compound & symmetry & method & conduction-band effective mass [mₑ] \\
\hline
Ni$_{5}$(SeO$_{3}$)$_{4}$Cl$_{2}$ & No. 2 & r2SCAN+U & 20.00 \\
Rb$_{2}$YBiS$_{4}$ & No. 10 & r2SCAN+rVV10 & 0.45 \\
ordered Cs$_{0.5}$K$_{0.5}$BH$_{4}$ & No. 166 & r²SCAN & 0.64 \\
Rb$_{2}$TlAlO$_{4}$ & No. 82 & r²SCAN & 0.53 \\
C$_{13}$H$_{8}$CuF$_{3}$N$_{2}$Se & No. 12 & r2SCAN+rVV10 & 2.30 \\
Tb4Si3S12 & P21/c & r²SCAN & 2.80 \\
RbK₃As₂O₅ & No. 8 & r²SCAN & 1.60 \\
RbEu$_{2}$I$_{5}$ & No. 14 & r2SCAN+rVV10 & 1.50 \\
Ca$_{4}$SnS$_{5}$ & No. 139 & r²SCAN & 0.16 \\
Mg$_{2}$PSe & No. 8 & r²SCAN & 0.30 \\
Na3AuH4 & Pmn21 & r²SCAN & 0.60 \\
C6H4N2O6 & P21/c & r2SCAN+rVV10 & 13.00 \\